Calculated properties

- added Ru atom in a-GeSe, charge +3, mean over cells' lowest sites: r2SCAN (remark: this method missed its lab check; a learned potential made the glass; charge or spin leaves the guest in some cells) separation of the ruthenium atom from its closest neighbor 2.33 Å
- an extra Ru atom in amorphous WO3, charge +2, mean over cells' lowest sites: r2SCAN (remark: this method missed its lab check; a learned potential made the glass) separation of the ruthenium atom from its closest neighbor 1.90 Å
- zirconium (P63/mmc, hexagonal), Ru_Zr at the prismatic ⟨a⟩ edge dislocation, Burgers vector 1/3⟨11-20⟩, line along [0001], glide plane (1-100), one defect per 10.2 Å of line: PBEsol distance between Ru and its closest neighboring atom at the core 2.56 Å, net charge of Ru at the dislocation core from Löwdin population analysis 0.04 e, separation between the most favourable binding site and the centre of the dislocation core 1.6 Å, excess Voronoi volume of its most stable site in the clean dislocation core -4.2 %